DFT results

With r2SCAN+rVV10, we obtain for a polar o-phase (Pca21) ZrO2 (101) film with 8 layers of metal ions and vacuum on both sides (polar axis c, with 1 × (O replaced by N on the positive face and O replaced by F on the negative face) per 37 Å² cell) (remark: the same calculation in HSE06 missed its lab check; the k-mesh can miss a band edge) an IP (bulk VBM, P⁺ surface) of 6.49 eV and an E_vac − E_VBM(bulk) at the negative polar surface of 7.41 eV.
With one-shot HSE06 on r2SCAN+rVV10 orbitals and geometries, we obtain for a polar o-phase (Pca21) HfO2 (100) film with 6 layers of metal ions and vacuum on both sides (polar axis c, at +3% biaxial strain, bare) (remark: this method missed its lab check; it may have no barrier to the lower form; only metastable; the k-mesh can miss a band edge) a bulk-referenced ionization potential (average of the two surfaces) of 8.47 eV.
With one-shot HSE06 on r2SCAN+rVV10 orbitals and geometries, we obtain for an M-phase (P21/c) Hf0.5Zr0.5O2 (011) film with 8 layers of metal ions and vacuum on both sides (Hf and Zr in alternate planes, 1×2 cell, bare) (remark: not checked against measurements; the k-mesh can miss a band edge) a mean IE of the two faces of 7.05 eV, a χ (mean of both faces) of 1.65 eV and a theoretical band gap (counting any surface states) of 5.4 eV.